First-principles data

In the lab, Sr2Nb2O7 (Cmc21) shows a band gap of 4.0 eV (layered perovskite). HSE06 gives layered perovskite Sr2Nb2O7 in Cmc2_1 a computed band gap E_g of 4.17 eV. B3LYP predicts that triclinic C6H23N3NiO7Te in P-1 has a net magnetic moment μ of 0.05 μ_B/atom. PBEsol gives orthorhombic MgCd2Hg2Te5 in Imm2 (+3% equibiaxial strain in (001)) a V/N of 34.7 Å3/atom. r2SCAN+D3(BJ)-ATM gives In4SnTe4 in Pa-3 a computed band gap E_g of 1.09 eV.